{"compound": "As2 Bi4 La3 Te2 Y5", "space_group": "No. 8", "method": "DFT (PBEsol)", "V/N [Å3/atom]": 29.9}
{"compound": "O2 Sr1 Zn1", "space_group": "No. 166", "system": "P-for-O substitution (PO), on 1 of 14 sublattice sites", "method": "DFT (PBEsol)", "substitution energy [eV]": 5.05}
{"compound": "Au2 Si1 Te4", "space_group": "No. 121", "system": "(101) slab, film thickness 15.6 Å", "method": "HISS", "remark": "doubtful: it includes the strain energy of another functional's geometry", "surface energy per unit area [J m⁻²]": 0.18}
{"compound": "Co1 P1 Te1", "space_group": "No. 14", "system": "(100) slab, film thickness 11.5 Å", "method": "BLYP", "E_vac − EF [eV]": 4.34}
{"compound": "ordered Cd0.2Hg0.4Zn0.4Se", "space_group": "No. 160", "system": "(11-20) slab, film thickness 6.3 Å", "method": "DFT (r2SCAN)", "E_vac − E_VBM [eV]": 5.77}
{"compound": "Fr2 I4 Sn1", "space_group": "No. 139", "system": "(100) slab, film thickness 12.3 Å", "method": "DFT (r2SCAN)", "EA [eV]": 3.25}
{"compound": "ordered In0.2Ga0.2Al0.6Sb", "space_group": "No. 44", "system": "(010) slab, film thickness 6.6 Å", "method": "mBEEF", "E_vac − E_VBM [eV]": 5.07}
{"compound": "Hf3PdCu2Zn3", "space_group": "P-62m", "method": "DFT (PBEsol)", "calculated density [g/cm^3]": 11.36, "mean distance to the closest neighbouring atom [Å]": 2.626, "average bond length from Hf to its 13 closest atoms [Å]": 2.883}